low-density amorphous InGaZnO₄ (5.53 g/cm³), O atom (bonded to 1 In, 1 Ga and 1 Zn; 1.62 Å from the defect) at interstitial H (charge +1; as a hydroxyl; nearest metals Zn at 2.5 Å, In at 2.6 Å, In at 2.6 Å, In at 2.7 Å and Ga at 2.9 Å)
functional: r2SCAN meta-GGA
remark: such values missed their lab check; a learned potential made the glass
quadrupole coupling C_Q of ¹⁷O: 4.75 MHz
field-gradient asymmetry η: 0.47